First-principles data

Q: What does r²SCAN give for VMo (Cmmm)?
A: The a-axis length is 3.070 Å, the unit-cell edge length b is 4.445 Å, the c is 4.219 Å, the mass density is 8.474 g/cm³ and the average nearest-neighbour interatomic distance is 2.609 Å.

Q: What does PBEsol give for cubic distrontium silicide (Fm-3m) (-1.6% biaxial strain parallel to (001)) (remark: doubtful: the gap is so narrow that the bands may be crossed or inverted)?
A: The calculated direct gap Eg,dir is 0.098 eV.

Task: estimate the PBEsol result for Zr2Ru3In (P4/mmm).
Answer: volume per atom 16.7 Å³/atom

Task: estimate the PET-OMat-S (machine-learned potential) result for CsLaSeTe (R3m) (remark: without LO-TO splitting).
Answer: highest-frequency Γ mode without LO–TO splitting 145 1/cm

Task: estimate the PBEsol result for A15 trichromium silicide (-3.6% biaxial (110) strain at constant perpendicular cell length).
Answer: min. optical phonon freq. at Γ (imag. as negative) 234.8 1/cm

Task: estimate the r²SCAN+rVV10 result for orthorhombic germanium monoselenide (-1% biaxial strain parallel to (001)).
Answer: maximum first-shell Se–neighbour separation r_max 2.562 Å and strain perpendicular to the (001) plane 1.262 %

Q: What does r²SCAN+D3(BJ) give for Hf3Se2 (I4/mmm) (+0.5% uniaxial strain parallel to [110])?
A: The mean transverse strain ε_trans is -0.131 %.

Q: What does r²SCAN give for V4GeSiN2 (P-6m2)?
A: The E_f is -0.81 eV per atom.

Task: estimate the r²SCAN result for hcp cadmium metal (P63/mmc) (-0.75% uniaxial strain parallel to [11-20]) (remark: doubtful: the k-mesh, or the interpolation on it, may be too coarse).
Answer: E(ε) − E(0) -0.117 meV per atom and uniaxial stress σ (positive in tension) -0.172 GPa

Q: What does PBEsol give for CuAlSe2 (P42/m) (+0.75% biaxial strain in the (001) plane)?
A: The E(ε) − E(0) is 0.260 meV per atom and the ⟨σ∥⟩ (tension positive) is 0.216 GPa.

Task: estimate the r²SCAN+D3(BJ)-ATM result for Pt2CuLi (Fm-3m).
Answer: volume per atom 12.9 Å³/atom

Task: estimate the PBEsol result for Cu2HgGeS2Te2 (C2) (-1% biaxial strain parallel to (010)).
Answer: min. optical phonon freq. at Γ (imag. as negative) 38.15 1/cm

Q: What does PBEsol give for L11 PtCu?
A: The in-plane ρ0 × λ (⊥ c) is 6.752 10⁻¹⁶ Ω m² and the ρ0 × λ (∥ c) is 14.90 10⁻¹⁶ Ω m².

Q: What does MACE-MPA-0 (machine-learned potential) give for Ga4CN2O (I-42m)?
A: The volume per atom is 12.1 Å³/atom.

Task: estimate the PBEsol+D3 result for Au2SnBi2 (P21/m).
Answer: DOS within ~0.4 eV of EF 0.418 states/eV per atom

Q: What does rVV10 give for TiSnS2Se2 (Pm)?
A: The DOS within ~0.2 eV of EF is 0.245 states/eV per atom, the G_VRH is 14.92 GPa, the E_Hill is 38.64 GPa and the Voigt-Reuss-Hill Poisson ratio ν_VRH is 0.295.